Simulation summary

Calculations on the (010) surface of BaSe2 [C2/c] (12.0 Å film) with DFT-r2SCAN yield a mean nearest-neighbor separation of 2.691 Å, a distance between the top and bottom atomic planes of the slab of 10.92 Å and a shortest nearest-neighbor distance of 2.397 Å.

With DFT-PBEsol, we obtain for the (11-20) surface of NbCrAlC [P-6m2] (6.0 Å film) a mean nearest-neighbor separation of 2.146 Å, a distance between the top and bottom atomic planes of the slab of 4.474 Å and a shortest nearest-neighbor distance of 1.896 Å.

Calculations on an ultrathin sheet of orthorhombic GaTeCl [Pnnm, orthorhombic] (1 layer) with r2SCAN+D3(BJ) yield a mean nearest-neighbor separation of 2.325 Å, a geometric thickness (center to center of the outermost atoms) of 5.235 Å, a unit-cell parameter a of 4.100 Å and a unit cell dimension b of 5.831 Å.

Calculations on a (110) film of CdS (about 10 Å thick, with O for the outermost S) with DFT-PBEsol yield a mean nearest-neighbor separation of 2.318 Å, a geometric thickness (center to center of the outermost atoms) of 7.250 Å and a nearest-neighbour distance from a substitution site to the rest of the slab of 2.166 Å.

With DFT-PBE, we obtain for L11 CoPt(10-10) (6.2 Å film) a mean nearest-neighbor separation of 2.506 Å, a distance between the top and bottom atomic planes of the slab of 5.092 Å and a shortest nearest-neighbor distance of 2.415 Å.

With DFT-PBE, we obtain for trigonal ZrTaCN(11-20) [P3m1, trigonal] (4.7 Å film) a mean nearest-neighbor separation of 2.074 Å, a distance between the top and bottom atomic planes of the slab of 3.129 Å and a shortest nearest-neighbor distance of 2.003 Å.

With DFT-PBE, we obtain for a (110) film of HgTe (about 7 Å thick, with S for the outermost Te) a mean nearest-neighbor separation of 2.656 Å, a geometric thickness (center to center of the outermost atoms) of 4.269 Å and a nearest-neighbour distance from a substitution site to the rest of the slab of 2.597 Å.

Calculations on the (11-20) surface of Zr2NC [R-3m] (9.8 Å film) with DFT-PBEsol yield a mean nearest-neighbor separation of 2.217 Å, a distance between the top and bottom atomic planes of the slab of 8.109 Å and a shortest nearest-neighbor distance of 2.170 Å.

With DFT (LDA), we obtain for tetragonal SrLaCuO4(100) [I4mm, tetragonal] (7.6 Å film) a mean nearest-neighbor separation of 2.055 Å, a distance between the top and bottom atomic planes of the slab of 6.254 Å and a shortest nearest-neighbor distance of 1.844 Å.

With DFT-PBE, we obtain for monoclinic YSc5N6(100) [C2/m, monoclinic] (4.9 Å film) a mean nearest-neighbor separation of 2.209 Å, a distance between the top and bottom atomic planes of the slab of 3.153 Å and a shortest nearest-neighbor distance of 2.188 Å.

With DFT-PBEsol, we obtain for rhombohedral NiPt(10-10) [R-3m, rhombohedral] (5.4 Å film) a mean nearest-neighbor separation of 2.498 Å, a distance between the top and bottom atomic planes of the slab of 4.570 Å and a shortest nearest-neighbor distance of 2.426 Å.

With DFT-PBEsol, we obtain for the (001) surface of orthorhombic NaO4Cl [Cmcm] (3.6 Å film) a mean nearest-neighbor separation of 1.628 Å, a distance between the top and bottom atomic planes of the slab of 2.367 Å and a shortest nearest-neighbor distance of 1.450 Å.